1. Sc4PtCu2Al [R-3m]: r2SCAN Al quadrupolar coupling constant CQ (absolute value) 2.90 MHz, max. NQR freq. (Al) 0.870 MHz
2. MgNi2In [P6_3/mmc]: r2SCAN reflectivity at 450 nm 47 %, reflectivity at 550 nm 45 %, reflectivity at 633 nm 54 %, reflectivity at 650 nm 56 %
3. BaLaGa [P4/nmm]: r²SCAN+rVV10 n(Ba 5p) per atom summed over filled states 5.9, mean energy of the filled barium 5p states measured from the Fermi level -14.32 eV, n(La 5d) per atom summed over filled states 2.3, mean energy of the filled lanthanum 5d states measured from the Fermi level -1.53 eV, n(La 4f) per atom summed over filled states 0.1, mean energy of the filled lanthanum 4f states measured from the Fermi level -0.78 eV
4. TiIrCu [Cmcm]: r2SCAN reflectivity at 450 nm 53 %, reflectivity at 550 nm 51 %, reflectivity at 633 nm 54 %, reflectivity at 650 nm 55 %
5. Ba2La4CuPtO10 [Cmmm]: r2SCAN magnetic moment at the Cu site 0.61 μ_B
6. In11Sb3O24 [P1]: r2SCAN elastic stiffness constant C11 302 GPa, elastic stiffness constant C12 109 GPa, elastic stiffness constant C13 120 GPa, elastic stiffness constant C22 297 GPa, elastic stiffness constant C23 111 GPa, elastic stiffness constant C33 292 GPa
7. ordered CaIn1.5Ga0.5 [Pmm2]: r2SCAN average volume of calcium atoms by Bader partitioning 15.4 Å^3, average volume of indium atoms by Bader partitioning 32.2 Å^3, average volume of gallium atoms by Bader partitioning 28.0 Å^3
8. BaSr2LaPd [P4/mmm]: r2SCAN Ba-5d N(EF) per eV per Ba atom 1.04, Sr-4d N(EF) per eV per Sr atom 0.53, La-5d N(EF) per eV per La atom 1.16, La-4f N(EF) per eV per La atom 0.092, Pd-4d N(EF) per eV per Pd atom 0.076